First-principles data

m-HfO2(-111) surface, modified from bare by replacing O with 2 Br (3.1 nm⁻²), recoil ejection of Hf from the surface, outward normal kick, Hf site with 5 Hf-O and 2 Hf-Br bonds to the surface, 2.43 Å down from the uppermost atom, 1.31 nm² surface cell at 0 K | r2SCAN molecular dynamics (remark: not checked against measurements; may be off, as the trajectory didn't conserve energy well; it passes close to another atom; from the kinematics of one elastic head-on hit from behind, so not a sputtering threshold) | lowest helium-ion bombardment energy capable of producing the threshold recoil 203 eV | lowest neon-ion bombardment energy capable of producing the threshold recoil 47.8 eV | lowest argon-ion bombardment energy capable of producing the threshold recoil 29.2 eV | lowest krypton-ion bombardment energy capable of producing the threshold recoil 20.1 eV | lowest xenon-ion bombardment energy capable of producing the threshold recoil 17.9 eV | minimum electron kinetic energy needed to reach the recoil threshold 797 keV
initially clean a-InGaZnO4 carrying 1.7 HF per square nanometre, recoil ejection of F from the surface, momentum imparted along the outward normal to F lying 0.36 Å below the uppermost atom and held to the surface by 1 F-Ga bond, 1.16 nm² surface cell at 0 K | r2SCAN molecular dynamics (remark: not checked against measurements; a learned potential made the glass; from the kinematics of one elastic head-on hit from behind, so not a sputtering threshold) | lowest helium-ion bombardment energy capable of producing the threshold recoil 11.0 eV | lowest neon-ion bombardment energy capable of producing the threshold recoil 6.34 eV | lowest argon-ion bombardment energy capable of producing the threshold recoil 7.25 eV | lowest krypton-ion bombardment energy capable of producing the threshold recoil 10.5 eV | lowest xenon-ion bombardment energy capable of producing the threshold recoil 14.3 eV | minimum electron kinetic energy needed to reach the recoil threshold 52.1 keV